With r2SCAN+rVV10, we obtain for a two-dimensional structure of hexagonal SiC (silicon carbide) [P-6m2] (2L) a cleavage energy of 0.44 J/m2.

With rev-vdW-DF2, we obtain for a two-dimensional structure of orthorhombic BN (boron nitride) [Fmm2] (5L) a cleavage energy of 0.32 J/m2.

Calculations on a two-dimensional structure of monoclinic AgAlCl4 (silver tetrachloroaluminate) [C2/m] (1 ML) with PET-OMat-S+D3(BJ) (machine-learned potential) yield a cleavage energy of 0.21 J/m2.

Calculations on a two-dimensional structure of trigonal Hf2ZrSe6 [P-31m] (3L) with MACE-MPA-0+D3(BJ) (machine-learned potential) yield a cleavage energy of 0.47 J/m2.

Calculations on a two-dimensional structure of orthorhombic HfTe5 (hafnium pentatelluride) [Cmcm] (2L) with PBE+D3(BJ) (remark: doubtful: the k-mesh, or the interpolation on it, may be too coarse) yield a cleavage energy of 0.37 J/m2.

With PBE+D3(BJ), we obtain for a two-dimensional structure of monoclinic HfPt3Se8 [P2/m] (2L) a cleavage energy of 0.43 J/m2.

With PET-MAD-S 1.6+D3(BJ) (machine-learned potential), we obtain for a two-dimensional structure of 2H-tin disulfide (1 ML) a cleavage energy of 0.29 J/m2.

Calculations on a two-dimensional structure of orthorhombic Bi2PCl2I [Pmn21] (1 ML) with PBE+D3(BJ) yield a cleavage energy of 0.31 J/m2.

Calculations on a two-dimensional structure of monoclinic Bi3SbTe6 [Cm] (2L) with r2SCAN+D3(BJ) yield a cleavage energy of 0.31 J/m2.

With PBE+D3(BJ), we obtain for a two-dimensional structure of monoclinic Hf2TiSnS8 [Cm] (2L) a cleavage energy of 0.41 J/m2.

Calculations on a two-dimensional structure of tetragonal Bi2OS2 [P4/nmm] (1 ML) with PET-MAD-S 1.6+D3(BJ) (machine-learned potential) yield a cleavage energy of 0.59 J/m2.

Calculations on a two-dimensional structure of trigonal ScInSe3 [P3m1] (1 ML) with PET-MAD-S 1.6+D3(BJ) (machine-learned potential) yield a cleavage energy of 0.44 J/m2.

Calculations on a sheet of BiSbSeTe2 [P2/m] (2 layers) with PBE+D3(BJ) yield a cleavage energy of 0.43 J/m2.

Calculations on a sheet of TiSn2S4Se2 [Cm] (2 layers) with PBE+D3(BJ) yield a cleavage energy of 0.38 J/m2.

With PBE+D3(BJ), we obtain for a sheet of NbMoSe4 [Pmma] (3 layers) a cleavage energy of 0.65 J/m2.

With PET-OMAD-S+D3(BJ) (machine-learned potential), we obtain for a two-dimensional structure of rhombohedral MoSeTe [R3m] (2L) a cleavage energy of 1.04 J/m2.

With rev-vdW-DF2, we obtain for a sheet of O1-NiO2 [P-3m1] (1 layer) a cleavage energy of 0.30 J/m2.

Calculations on a sheet of ReSTe [R3m] (1 layer) with r2SCAN+rVV10 yield a cleavage energy of 0.48 J/m2.

Calculations on a two-dimensional structure of monoclinic Bi2Sb2Se3STe2 [Pm] (2L) with PET-OMat-S+D3(BJ) (machine-learned potential) yield a cleavage energy of 0.37 J/m2.

With rev-vdW-DF2, we obtain for a sheet of GeTiO3 [R-3] (2 layers) a cleavage energy of 0.19 J/m2.

With PET-MAD-S 1.6+D3(BJ) (machine-learned potential), we obtain for a two-dimensional structure of rhombohedral AgBiAsCl [R3m] (4L) a cleavage energy of 0.78 J/m2.

With optB88-vdW, we obtain for a two-dimensional structure of monoclinic Mo2S3Se [P21/m] (1 ML) a cleavage energy of 0.43 J/m2.

With optB88-vdW, we obtain for a two-dimensional structure of orthorhombic NiSBr [Pmmn] (2L) a cleavage energy of 0.45 J/m2.

With rev-vdW-DF2, we obtain for a two-dimensional structure of monoclinic Ge2SSe [P21/m] (1 ML) a cleavage energy of 0.51 J/m2.

Calculations on a two-dimensional structure of 1T'-molybdenum ditelluride (2L) with PBE+D3(BJ) yield a cleavage energy of 0.61 J/m2.

With PET-OMAD-S+D3(BJ) (machine-learned potential), we obtain for a sheet of WMoS4 [C2/m] (1 layer) a cleavage energy of 0.89 J/m2.

With PBE+D3(BJ), we obtain for a sheet of Ga2TeSe [P-3m1] (3 layers) a cleavage energy of 0.31 J/m2.

Calculations on a two-dimensional structure of monoclinic InGa3Se4 [Cm] (1 ML) with PET-MAD-S 1.6+D3(BJ) (machine-learned potential) yield a cleavage energy of 0.30 J/m2.

With PBE+D3(BJ), we obtain for a two-dimensional structure of rhombohedral CuAl2S4 [R3m] (1 ML) a cleavage energy of 0.80 J/m2.

With PBE+D3(BJ), we obtain for a sheet of Sn5ZnO6 [Pmm2] (1 layer) a cleavage energy of 0.44 J/m2.

With DFT-LDA, we obtain for a two-dimensional structure of 1T-hafnium disulfide (4L) a cleavage energy of 0.21 J/m2.

Calculations on a sheet of MgGeSi2O6 [R3] (1 layer) with DFT-LDA yield a cleavage energy of 0.24 J/m2.